Calculated properties

gaseous FeI(CO)3, name: tricarbonyliodoiron / r2SCAN-D4//ωB97X-D3(BJ) (remark: a ground state's spin is unsure) / electronic energy of the quartet relative to the doublet: 0.40 eV
gaseous PtOF2⁻, doublet, anion of: difluorooxoplatinum / r2SCAN-D4//ωB97X-D3(BJ) / electronic energy of the quartet relative to the doublet: 0.37 eV
gaseous ZrMe2⁻, doublet, anion of: dimethylzirconium / r2SCAN-D4//ωB97X-D3(BJ) / electronic energy of the quartet relative to the doublet: 0.23 eV
gaseous Ti(NH2)2⁻, doublet, anion of: diamidotitanium / B2GP-PLYP-D3(BJ)//ωB97X-D3(BJ) (remark: spin-contaminated) / electronic energy of the quartet relative to the doublet: 0.43 eV
gaseous Mo(CO)(NO), name: carbonyl(nitrosyl)molybdenum / ωB97M-V//ωB97X-D3(BJ) (remark: the quartet is spin-contaminated, so the true gap may differ much; a ground state's spin is unsure) / electronic energy of the quartet relative to the doublet: 0.01 eV
gaseous ZrF, name: zirconium monofluoride / B2GP-PLYP-D3(BJ)//ωB97X-D3(BJ) (remark: a ground state's spin is unsure; spin-contaminated) / electronic energy of the quartet relative to the doublet: 0.20 eV
gaseous Rh(OAc)⁺, doublet, cation of: (acetato)rhodium / r2SCAN-D4//ωB97X-D3(BJ) / electronic energy of the quartet relative to the doublet: 0.31 eV
gaseous Mo(C6H6)⁻, doublet, anion of: (benzene)molybdenum / PBE0-D3(BJ)//ωB97X-D3(BJ) / electronic energy of the quartet relative to the doublet: 0.28 eV
gaseous NiCl2(SMe2)⁺, doublet, cation of: dichloro(dimethyl sulfide)nickel / ωB97M-V//ωB97X-D3(BJ) (remark: a ground state's spin is unsure; spin-contaminated) / electronic energy of the quartet relative to the doublet: 0.13 eV
gaseous Ti(C5Me5)(OMe)⁻, doublet, anion of: methoxo(pentamethylcyclopentadienyl)titanium / ωB97M-V//ωB97X-D3(BJ) (remark: a ground state's spin is unsure; more diffuse functions might bind the anion more) / electronic energy of the quartet relative to the doublet: 0.23 eV
gaseous WHF3⁻, doublet, anion of: trifluorohydridotungsten / ωB97M-V//ωB97X-D3(BJ) (remark: a ground state's spin is unsure) / electronic energy of the quartet relative to the doublet: 0.15 eV
gaseous Mo(CO)3(NH3)⁺, doublet, cation of: amminetricarbonylmolybdenum / ωB97M-V//ωB97X-D3(BJ) / electronic energy of the quartet relative to the doublet: 0.33 eV
gaseous Mo(EtCp)(CO)2, name: dicarbonyl(ethylcyclopentadienyl)molybdenum / ωB97M-V//ωB97X-D3(BJ) / electronic energy of the quartet relative to the doublet: 0.18 eV
gaseous Ru(CNMe)⁻, doublet, anion of: (methyl isocyanide)ruthenium / B2GP-PLYP-D3(BJ)//ωB97X-D3(BJ) (remark: spin-contaminated) / electronic energy of the quartet relative to the doublet: 0.65 eV
gaseous Ti(OtBu), name: (tert-butoxo)titanium / ωB97M-V//ωB97X-D3(BJ) (remark: a ground state's spin is unsure) / electronic energy of the quartet relative to the doublet: 0.09 eV
gaseous Nb(NtBu)(NEt2)⁻, doublet, anion of: (tert-butylimido)(diethylamido)niobium / ωB97M-V//ωB97X-D3(BJ) (remark: a ground state's spin is unsure; spin-contaminated) / electronic energy of the quartet relative to the doublet: 0.04 eV
gaseous RuI2(CO)⁺, doublet, cation of: carbonyldiiodoruthenium / PBE0-D3(BJ)//ωB97X-D3(BJ) (remark: a ground state's spin is unsure) / electronic energy of the quartet relative to the doublet: -0.07 eV
gaseous IrF2(OH)⁻, doublet, anion of: difluoro(hydroxo)iridium / ωB97M-V//ωB97X-D3(BJ) / electronic energy of the quartet relative to the doublet: 0.17 eV
gaseous Mo(cod)(CO)⁻, doublet, anion of: carbonyl(1,5-cyclooctadiene)molybdenum / PBE0-D3(BJ)//ωB97X-D3(BJ) / electronic energy of the quartet relative to the doublet: 0.36 eV
gaseous PtCl4⁺, doublet, rearranged, cation of: platinum tetrachloride / r2SCAN-D4//ωB97X-D3(BJ) (remark: a ground state's spin is unsure) / electronic energy of the quartet relative to the doublet: -0.35 eV
gaseous OsCl4⁺, doublet, cation of: osmium tetrachloride / B2GP-PLYP-D3(BJ)//ωB97X-D3(BJ) / electronic energy of the quartet relative to the doublet: 0.24 eV
gaseous Ta(NEt2)3⁻, doublet, anion of: tris(diethylamido)tantalum / PBE0-D3(BJ)//ωB97X-D3(BJ) (remark: more diffuse functions might bind the anion more; the ion is at best metastable) / electronic energy of the quartet relative to the doublet: 0.20 eV
gaseous OsS2⁺, doublet, cation of: osmium disulfide / PBE0-D3(BJ)//ωB97X-D3(BJ) / electronic energy of the quartet relative to the doublet: 0.14 eV
gaseous Rh(NH2)2, name: diamidorhodium / r2SCAN-D4//ωB97X-D3(BJ) / electronic energy of the quartet relative to the doublet: 0.43 eV